When atomic Cl adsorbed on α-cristobalite SiO2(101) with 4.9 Cl per nm² (adsorbate loading of 0.61 per nm²) is calculated with ωB97M-V//r2SCAN+rVV10 (remark: not checked against measurements), the adsorption energy (negative if bound) is -0.19 eV and the adsorption energy (against half a free Cl2 molecule) is 1.06 eV.
When MeSO3H adsorbed on Si(100)-(2×1), with one Cl on each dimer atom (intact molecule, surface coverage 0.85 nm^-2) is calculated with HSE06-D3//r2SCAN+rVV10 (remark: not checked against measurements), the adsorption energy (negative if bound) is -0.32 eV.